At the GGA-PBEsol level, Al4P2AsSb (space group R3m, rhombohedral) ((0001)-plane biaxial strain: +1.5%) shows a lowest optical phonon frequency at Γ (imaginary shown as negative) of 49.86 cm-1, a mean phonon thermal conductivity κph at a temperature of 300 K of 23.14 W/m-K, a κ_lat ⊥ c at room temperature of 29.47 W/m-K and a mean phonon thermal conductivity κph at room temperature, excluding phonon-isotope scattering of 23.30 W/m-K. At the r²SCAN level, HfW2MoSi4 (space group Pm) shows an average volume per atom of 14.8 A^3/atom.